Simulation summary

IrAgBa2S4 [Amm2, #38], 2/2 superlattice
functional: TM
density of states within about 0.4 eV of the Fermi energy: 0.439 states/eV per atom

Ru2Al2Cu [P4/m, #83], 1/1 superlattice
functional: PBEsol
density of states within about 0.4 eV of the Fermi energy: 0.639 states/eV per atom

Cu3Ni3C2 [R32], 1 + 1 superlattice
functional: r2SCAN
remark: doubtful: the average over energy may be far from the value at the Fermi level itself, and can even change the other way
density of states within about 0.4 eV of the Fermi energy: 0.346 states/eV per atom

RhNiTa2 [P2/m, #10], 4/4 superlattice
functional: HSE06
density of states within about 0.4 eV of the Fermi energy: 0.641 states/eV per atom

Al4Au3SrBaAs [Pmm2, #25], 1/1 superlattice
functional: optB88-vdW
density of states within about 0.4 eV of the Fermi energy: 0.466 states/eV per atom

Ta2AsP [Imm2, #44], 1/1 superlattice
functional: BLYP
density of states within about 0.4 eV of the Fermi energy: 0.209 states/eV per atom

InScTe2 [P-6m2, #187], 2/2 superlattice
functional: LDA
density of states within about 0.4 eV of the Fermi energy: 0.322 states/eV per atom

Cd2Au2ScY [P4/mmm, #123], 1/1 superlattice
functional: OFR2
density of states within about 0.4 eV of the Fermi energy: 0.432 states/eV per atom

Cu2ScZrSi2 [Pmn2_1, #31], 2/2 superlattice
functional: r2SCAN
density of states within about 0.4 eV of the Fermi energy: 0.423 states/eV per atom

Mo2V [P-3m1, #164]
functional: r²SCAN+SOC
density of states within about 0.4 eV of the Fermi energy: 0.593 states/eV per atom

HgCdSe2 [R-3m, #166]
functional: vdW-DF-cx
density of states within about 0.4 eV of the Fermi energy: 0.418 states/eV per atom

BaSiGe [P2/m], 1 + 1 superlattice
functional: WC
density of states within about 0.4 eV of the Fermi energy: 0.249 states/eV per atom

Ni2CaGeSi [P4/nmm, #129]
functional: MS-PBEl
density of states within about 0.4 eV of the Fermi energy: 0.549 states/eV per atom

Ti3Te [Cmcm, #63]
functional: r²SCAN+SOC
density of states within about 0.4 eV of the Fermi energy: 0.892 states/eV per atom

BiSnIn [P3m1, #156]
functional: WC
density of states within about 0.4 eV of the Fermi energy: 0.521 states/eV per atom

Bi2CuPtBa2 [P-6m2, #187]
functional: MGGAC
density of states within about 0.4 eV of the Fermi energy: 0.376 states/eV per atom

rock-salt HgSe [Fm-3m]
functional: HSE06
density of states within about 0.4 eV of the Fermi energy: 0.365 states/eV per atom

Sc2AuCd [P4/mmm]
functional: r²SCAN+SOC
density of states within about 0.4 eV of the Fermi energy: 0.754 states/eV per atom

L12 Ni3Mn
functional: PBEsol
density of states within about 0.4 eV of the Fermi energy: 1.146 states/eV per atom
spin polarisation of the electronic states near the Fermi level: 18.42 %
max. atomic spin moment ms: 3.063 μB
magnetocrystalline anisotropy energy (positive for an easy axis): 0.000 meV atom⁻¹
MCA energy density (+ easy axis, − easy plane): 0.000 MJ/m³
orbital part of the moment on the most strongly magnetic element: 0.018 μB
lab value: ordered moment 3.18 μB (Cu3Au type, ordered, for Mn, 298 K, neutron diffraction), magnetic anisotropy constant 0.03 MJ/m³ (L1_2)

PdYAsP [P4/nmm, #129]
functional: PBEsol+U
density of states within about 0.4 eV of the Fermi energy: 0.668 states/eV per atom

CuCoMo2 [Pmm2, #25]
functional: LDA
density of states within about 0.4 eV of the Fermi energy: 0.812 states/eV per atom

InTlSb4 [P6/mmm, #191], 1/1 superlattice
functional: WC
density of states within about 0.4 eV of the Fermi energy: 0.472 states/eV per atom

Mo2SiGe3 [Amm2, #38]
functional: LDA
density of states within about 0.4 eV of the Fermi energy: 0.226 states/eV per atom

Ca4CdSn2 [R-3m]
functional: PBEsol
density of states within about 0.4 eV of the Fermi energy: 0.274 states/eV per atom